Simulation summary

| Crystal | Space group | lab value | Method | Result |
|---|---|---|---|---|
| VBeCsTe3 | P2_1/m, monoclinic | - | r2SCAN+rVV10 | magnitude of m_s(V) with SOC 2.08 μ_B; total spin magnetic moment with spin-orbit coupling 2.01 μB per formula unit |
| TiFeCoNi | Pmmm | - | r2SCAN meta-GGA | Ni 3d orbital occupancy per atom 8.8; centre of gravity of the occupied Ni 3d states with respect to the Fermi energy -2.33 eV |
| HgTe | F-43m | bulk modulus 43 GPa (zincblende) | r2SCAN+rVV10 | K_0 43 GPa |
| AuNi2Ta2 | P4/mbm, tetragonal | - | r2SCAN meta-GGA | computed band gap E_g 0.0 eV |
| Nd2Co15Ga2 | R-3m | - | r2SCAN meta-GGA | Ga 4p orbital occupancy per atom 2.6; centre of gravity of the occupied Ga 4p states with respect to the Fermi energy -4.39 eV |
| CuHf6Te2 | P-62m, hexagonal | - | r2SCAN meta-GGA | Te 5p orbital occupancy per atom 4.1; centre of gravity of the occupied Te 5p states with respect to the Fermi energy -5.53 eV |
| beta-ZrNI | - | - | r2SCAN+rVV10 | elastic stiffness C11 163 GPa; elastic stiffness C12 59.3 GPa; elastic stiffness C13 13.7 GPa; elastic stiffness C33 51.8 GPa; elastic stiffness C44 10.4 GPa; elastic stiffness C14 2.3 GPa |
| Sc2Cr2Ge2C | I4/mmm | - | r2SCAN meta-GGA | normalized volume derivative of the magnetic moment, (V/M)(dM/dV) 1.36; modulus of hydrostatic compression 99.5 GPa |
| Ni3LiNa2O6 | P-1, triclinic | - | r2SCAN+U | distance between the nearest nickel and oxygen atoms 1.88 Å; distance between the nearest lithium and oxygen atoms 2.22 Å; distance between the nearest sodium and oxygen atoms 2.24 Å |
| Rb2Bi2PaS6 | C2/m | - | r2SCAN+rVV10 | distance between the nearest protactinium and sulfur atoms 2.74 Å; distance between the nearest bismuth and sulfur atoms 2.81 Å; distance between the nearest rubidium and sulfur atoms 3.33 Å |
| BrF4·2HF | Pc, monoclinic | - | r2SCAN+rVV10 shifted to the HSE06 gap | computed optical absorption onset relative to E_g 0.13 eV; direct absorption onset at α = 10 μm⁻¹ 4.46 eV; α at 589 nm (direct transitions only) 0.00 per μm; η_max of an ideal 0.5 μm thick solar cell (direct transitions only) 1.9 % |
| CrBaRbH6 | F-43m, cubic | - | r2SCAN shifted to the HSE06 gap | long-wavelength refractive index 1.78; electronic contribution to the dielectric constant 3.16; optical constant n at 589 nm 1.82; Abbe value 29; direct absorption onset at α = 1 μm⁻¹ 4.99 eV; computed optical absorption onset relative to E_g 0.24 eV |